First-principles data

Sc8CS4 (space group #166), Zr_Sc (4-fold site), Zr doping level: 3.12% / HSE / density of states within about 0.4 eV of the Fermi level 0.414 states/eV per atom
RhAgTe4 (space group #10) / r²SCAN / density of states within about 0.4 eV of the Fermi level 0.335 states/eV per atom
ScTaC2 (space group #59), B_C (next to 2 Sc and 4 Ta), B doping level: 6.25% / GGA-PBEsol / density of states within about 0.4 eV of the Fermi level 0.199 states/eV per atom
WMo5N6 (space group R32), Zr substituting for Mo (site 1 of 3), 1 in 20 / GGA-PBEsol / density of states within about 0.4 eV of the Fermi level 0.525 states/eV per atom
CuZn8 (space group #139) / MS-PBEl / density of states within about 0.4 eV of the Fermi level 0.303 states/eV per atom
Ti5Ru4Zn (space group P4/mmm), neutral Ru vacancy (site 2 of 2), 40-atom cell / HSE / density of states within about 0.4 eV of the Fermi level 0.315 states/eV per atom
Hf4S4SeTe3 (space group #1) / optB88-vdW (remark: doubtful: the average over energy may be far from the value at the Fermi level itself, and can even change the other way) / density of states within about 0.4 eV of the Fermi level 0.192 states/eV per atom
TiMo2Si6 (space group #21) / HSE / density of states within about 0.4 eV of the Fermi level 0.212 states/eV per atom
Ca3CuIn3Si2 (space group #157) / HSE / density of states within about 0.4 eV of the Fermi level 0.209 states/eV per atom
WNi7 (space group #187), V_Ni^{×} (site 1 of 3), simulation box of 24 atoms / r²SCAN (remark: doubtful: the average over energy may be far from the value at the Fermi level itself, and can even change the other way) / density of states within about 0.4 eV of the Fermi level 1.179 states/eV per atom
WPd12In3 (space group #123), V_Pd^{×} (site 2 of 5), simulation box of 32 atoms / HSE / density of states within about 0.4 eV of the Fermi level 0.300 states/eV per atom
MgHfAl2 (space group #123), Cu_Mg, on 1 of 8 sublattice sites / r²SCAN / density of states within about 0.4 eV of the Fermi level 0.290 states/eV per atom
L10 CoPt (space group P4/mmm), Li substituting for Pt, 1 in 16 / r²SCAN+rVV10 / density of states within about 0.4 eV of the Fermi level 0.810 states/eV per atom / spin polarisation near the Fermi level -65.26 % / net spin moment of the cell 39.02 μB / largest spin moment on one atom 2.196 μB
Mg6ZnIn2 (space group P-62m), Al substituting for Mg (12-fold site), 1 in 18 / r²SCAN / density of states within about 0.4 eV of the Fermi level 0.346 states/eV per atom
TaW6Al (space group #123), Zn_Al, on 1 of 4 sublattice sites / HSE / density of states within about 0.4 eV of the Fermi level 0.529 states/eV per atom
Ti3InAl2 (space group #123), titanium-site vanadium (next to 8 Al and 4 Ti), on 1 of 12 sublattice sites / optB88-vdW / density of states within about 0.4 eV of the Fermi level 0.845 states/eV per atom
GeSiC3 (space group Imm2) / r²SCAN (remark: doubtful: the average over energy may be far from the value at the Fermi level itself, and can even change the other way) / density of states within about 0.4 eV of the Fermi level 0.081 states/eV per atom
body-centered cubic V, Pt_V, Pt doping level: 6.25% / WC / density of states within about 0.4 eV of the Fermi level 1.359 states/eV per atom
Ba2Ag (space group #157), V_Ba^{×} (4-fold site), simulation box of 27 atoms / BEEF-vdW / density of states within about 0.4 eV of the Fermi level 1.122 states/eV per atom
CaLa3In8 (space group #160) / mBEEF / density of states within about 0.4 eV of the Fermi level 0.577 states/eV per atom
La2Pd6Sn (space group #147), Pd_i^{×}, simulation box of 27 atoms / HSE12s (remark: doubtful: the average over energy may be far from the value at the Fermi level itself, and can even change the other way) / density of states within about 0.4 eV of the Fermi level 0.428 states/eV per atom
TaW2Mo3 (space group #123) / SG4 / density of states within about 0.4 eV of the Fermi level 0.497 states/eV per atom
HfSTe (space group #164) / HSE06+D3(BJ) (remark: doubtful) / density of states within about 0.4 eV of the Fermi level 0.183 states/eV per atom
ScRhCu2 (space group P4/mmm), Mn substituting for Rh, 1 in 8 / GGA-PBEsol / density of states within about 0.4 eV of the Fermi level 0.295 states/eV per atom / spin polarisation near the Fermi level -29.90 % / net spin moment of the cell 1.787 μB / largest spin moment on one atom 2.356 μB
Ca2TiIr3 (space group #194), Ta_Ti, on 1 of 6 sublattice sites / HSEsol / density of states within about 0.4 eV of the Fermi level 0.495 states/eV per atom
AlGa7B16 (space group #191) / OFR2 / density of states within about 0.4 eV of the Fermi level 0.160 states/eV per atom
UAgCu4 (space group F-43m), Ta substituting for U, 1 in 4 / GGA-PBEsol (remark: not the ground state; doubtful) / density of states within about 0.4 eV of the Fermi level 1.191 states/eV per atom / net spin moment of the cell 4.852 μB / largest spin moment on one atom 1.633 μB
VPt5Ni6 (space group #71), Vac_Pt^{×} (site 3 of 3), simulation box of 36 atoms / HSE03 / density of states within about 0.4 eV of the Fermi level 0.847 states/eV per atom
WSiC2 (space group #160), Ge_C (site 3 of 8), Ge doping level: 12.5% / r²SCAN / density of states within about 0.4 eV of the Fermi level 0.414 states/eV per atom
Ag5SnSe6 (space group #12), Se_Ag^{×} (site 2 of 3), simulation box of 36 atoms / r²SCAN / density of states within about 0.4 eV of the Fermi level 0.350 states/eV per atom
Ca2Ag5Zn5 (space group #47), V_Ca^{×} (next to 10 Ag and 8 Zn), simulation box of 24 atoms / DFT-LDA / density of states within about 0.4 eV of the Fermi level 0.411 states/eV per atom
Hf2AlSi2 (space group #71), V_Si^{×}, simulation box of 30 atoms / GGA-PBEsol / density of states within about 0.4 eV of the Fermi level 0.362 states/eV per atom